Computed values

Crystal & Space group & Functional & Computed band gap E$_g$ [eV] & measured \\
\hline
Cu$_2$S & Pn-3m & revPBE & 1.65 & Cu2S (P21/c): band gap 1.2 eV (p-type) \\